DFT results

compound & symmetry & method & VRH shear modulus G [GPa] & isotropic Young's modulus in the Voigt–Reuss–Hill (VRH) scheme [GPa] & C11 [GPa] & C12 [GPa] & C13 [GPa] & C33 [GPa] \\
\hline
Cs2K2Mg4SbP3 & I4mm & PET-OMat-S (machine-learned potential) & 13.19 & 32.70 & 56.13 & 8.94 & 11.81 & 24.00 \\